DFT results

According to r²SCAN, Mg4Ag5Bi (P4/mmm, no. 123) has a lattice constant a of 3.385 Å, a lattice constant c of 16.91 Å, a density of 7.249 g/cm³, a mean distance to the nearest neighbour of 2.893 Å and a shortest distance between two atoms of 2.847 Å. According to HSE06, the point defect Ga(Ge) (3-fold site) in ZrGe2N4 (R3m, no. 160) (substituted fraction x = 1/8) (remark: doubtful: the moment doesn't fit the electron count, so bands are partly filled on this k-mesh) has a calculated widest gap near the Fermi level of 2.235 eV, a calculated gap between filled and empty levels of 0.000 eV, a net spin moment of the cell of 0.750 μB and a largest spin moment on one atom of 0.059 μB. At the rev-vdW-DF2 level, a neutral Al vacancy (site 2 of 2) in LiHAlPO5 (P-1) (36-atom cell, from the pure elements) (remark: doubtful: it includes the strain energy of another functional's geometry) shows a defect formation energy of 13.4 eV. At the r2SCAN+rVV10 level, a (1 1 0) slab of NbRh (Pmma, no. 51) (d_slab = 3.7 Å) shows a density of states within about 0.2 eV of the Fermi level of 0.743 states/eV per atom. According to SG4, Zr3Ni4SiGe3 (Imm2) has a volume of 15 Å³/atom. According to r2SCAN+rVV10, the point defect Zn(Co) (site 2 of 2) in NbWIr3Co3 (Amm2, no. 38) (substituted fraction x = 1/12) has a density of states within about 0.4 eV of the Fermi level of 0.511 states/eV per atom, a spin polarisation near the Fermi level of -9.54 %, a net spin moment of the cell of 10.31 μB and a largest spin moment on one atom of 1.373 μB. At the GGA-PBEsol level, the (100) surface of Co2PtPd (P4/nmm) (4.0 Å film) shows a work function of 4.7 eV. At the HSE03 level, the point defect Pd(Rh) (next to 2 Cu, 6 Mg and 6 Rh) in Mg5Rh6Cu (C2/m, no. 12) (substituted fraction x = 1/12) shows a density of states within about 0.4 eV of the Fermi level of 0.494 states/eV per atom.